Calculated properties

At the HSEsol+SOC level, a (110)-oriented HfIrMoZr surface (No. 216) (11.5 Å film) shows an electronic DOS in a window of about ±0.2 eV centered on the Fermi energy of 0.634 states/eV per atom.
According to vdW-DF2, GaMg2 (No. 194) has an electronic DOS in a window of about ±0.2 eV centered on the Fermi energy of 0.399 states/eV per atom.
According to HSE12s, a (110)-oriented RuSnTiV surface (No. 216) (8.9 Å film) has an electronic DOS in a window of about ±0.2 eV centered on the Fermi energy of 0.142 states/eV per atom, a spin polarization near the Fermi level of 95.92 % and a maximum local spin moment of 2.752 μB.
At the r²SCAN level, a (101)-oriented MnTa4 surface (No. 87) (8.6 Å film) shows an electronic DOS in a window of about ±0.2 eV centered on the Fermi energy of 0.896 states/eV per atom.
According to HISS, a sheet of MnCo2Se6 (C2/m) (1 layer) has an electronic DOS in a window of about ±0.2 eV centered on the Fermi energy of 0.259 states/eV per atom and a maximum local spin moment of 3.745 μB.
According to HSE, a (100)-oriented RhRu5 surface (No. 12) (4.7 Å film) has an electronic DOS in a window of about ±0.2 eV centered on the Fermi energy of 0.749 states/eV per atom.
According to r2SCAN+rVV10, a (11-20)-oriented ordered LaP0.5As0.5 surface (No. 166) (6.4 Å film) has an electronic DOS in a window of about ±0.2 eV centered on the Fermi energy of 0.506 states/eV per atom.
According to HSE12, the (11-20) surface of BaAg2 (P6/mmm) (9.6 Å film) (remark: doubtful) has an electronic DOS in a window of about ±0.2 eV centered on the Fermi energy of 0.399 states/eV per atom.